First-principles data

Q: What does rVV10 give for MoReS₃Se (P3m1)?
A: The wavenumber of the lowest-lying optical phonon at the Brillouin zone centre (negative if imaginary) is 25.36 cm^-1.

Task: estimate the DFT (r2SCAN) result for Fe3Ge (Pm-3n) (remark: without LO-TO splitting).
Answer: highest Γ-point phonon frequency 344 cm^-1